First-principles data

When the reaction H(g) + Cl* → HCl(g) (abstraction by a radical) at a surface Sn atom next to Ge on Cl-passivated Ge(001)-(2×1) (2.56 nm² supercell) is calculated with r2SCAN+rVV10, the R(H-Cl) in the transition-state geometry, new bond is 2.11 Å, the transition-state interatomic distance of the Sn–Cl bond broken in the reaction is 2.36 Å and the lower bound on the imaginary mode frequency at the first-order saddle point is 332 cm^-1. When the reaction O-H* + O-WCl5* → (O)2WCl4* + HCl (later ligand exchange; following O-H* + WCl6 → O-WCl5* + HCl; the grafted W is bonded to one O of the surface) on OH-covered a-SiO₂ with 4.1 OH nm⁻² (1.45 nm² supercell) is calculated with r2SCAN+rVV10 (remark: one patch of a glass that a learned potential made), the R(H-Cl) in the transition-state geometry, new bond is 1.72 Å, the R(W-O) in the transition-state geometry, new bond is 2.29 Å, the transition-state interatomic distance of the O–H bond broken in the reaction is 1.06 Å, the transition-state interatomic distance of the W–Cl bond broken in the reaction is 3.34 Å and the lower bound on the imaginary mode frequency at the first-order saddle point is 84 cm^-1.